B2GP-PLYP-D3(BJ)//ωB97X-D3(BJ) predicts that the gas-phase dissociative electron attachment e⁻ + ZrCl3(StBu) → ZrCl2(StBu) + Cl⁻ (remark: not checked against measurements) has a thermochemical threshold energy at 0 K of 1.59 eV. DFT (r2SCAN) predicts that V_OH defect (one H inside an O vacancy) in a-In-Ga-Zn-O with In:Ga:Zn = 2:3:1 (defect charge +1, H bridging two In at 1.91 and 2.06 Å, H to nearest O 2.55 Å) (remark: a learned potential made the glass; this method's wavenumbers just missed their lab check) has a highest harmonic wavenumber of H of 1232 cm-1 and a Bader charge of H of -0.48 e. rev-vdW-DF2 gives SiIOH adsorbed on Si-terminated tetragonal WSi2(112) (remark: this method missed its lab check) a formation energy (against H2O(g), SiH4(g), HI(g) and H2(g)) of -2.39 eV. r²SCAN-D4//ωB97X-D3(BJ) gives the gas-phase dissociative ionization e⁻ + BeMe → Be + CH3⁺ + 2 e⁻ (remark: not checked against measurements) a thermochemical threshold energy at 0 K of 12.53 eV. transition-state theory on r²SCAN+rVV10 gives the reaction O-H* + Ru(cymene)(chd) → O-Ru(cymene)(chd·H)* (Ru(cymene)(chd) = (1,3-cyclohexadiene)(p-cymene)ruthenium) at a full inhibitor layer of acetic acid (bound by AcOH + OH* → C2H3O2* + H2O; 0.7 per nm²) on methylated amorphous SiO2 (a model of SiOCH), with 2.8 Si-CH3 and 1.4 OH per nm² (1.45 nm² cell, gas at 10 Pa) (remark: not checked against measurements; from a constrained structure, not a true saddle; one patch of a glass that a learned potential made; the product can fall back, so it assumes a further step that takes 1 s; the slab may have a lower form; with estimated vibrations) a log10 of the net rate per site in s⁻¹, ignoring competing reactions (150 °C) of -18.0, a log10 of the net rate per site in s⁻¹, ignoring competing reactions (250 °C) of -15.5 and a log10 of the net rate per site in s⁻¹, ignoring competing reactions (350 °C) of -15.3. transition-state theory on optB88-vdW//r²SCAN+rVV10 (no better than guessing on published processes) predicts that the initial uptake of bis(ethylcyclopentadienyl)ruthenium after the inhibitor 3-hexyne (100 Pa; a layer with a one-molecule gap in each cell wherever it stays) on pristine Ru(0001) compared to a-HfO2 with a surface OH density of 6.7 per nm² (precursor partial pressure 10 Pa) (remark: r2SCAN+rVV10 missed its lab check on sticking probabilities; first steps on ideal surfaces, not a film's selectivity; one patch of a glass that a learned potential made; this approach missed its lab check on selectivity; uptake on Ru(0001) is rough) has a log10 of the uptake rate on Ru(0001) over that on HfO2 (350 °C) of 4.1. ωB97M-V/SMD//B3LYP-D4 predicts that the aqueous oxidation of the Ge-H bond of GeH2(SiH3)-H (a cluster model of SiGe) by peracetic acid (3 further explicit waters, etchant at 1 mol/L, one-step oxidation) (remark: this method missed its lab check; B3LYP-D4 and ωB97M-V disagree, so the saddle may be misplaced; probably too high, as this functional overestimates saddles with a long O-O bond; ωB97M-V's barriers for Ge and SiGe are far above those from measured etch rates) has a Gibbs energy barrier at 25 °C (largest rise from the reactants or any minimum reached first) of 133.9 kJ/mol, a log10 of the Eyring rate per bond in s⁻¹ (25 °C, 1 mol/L of etchant) of -10.7 and a log10 of the second-order Eyring rate constant per bond in L mol⁻¹ s⁻¹ (25 °C, dilute limit) of -10.7. HSE06-D3//r²SCAN+rVV10 predicts that SiMe2(NMe2)2 adsorbed on Si0.5Ge0.5(100), with OH on each dimer's Si and H on its Ge, on alternate sides of the row (molecular adsorbate, areal density 0.82 nm⁻²) (remark: not checked against measurements; one random arrangement of the alloy) has an adsorption energy (negative if bound) of -0.94 eV.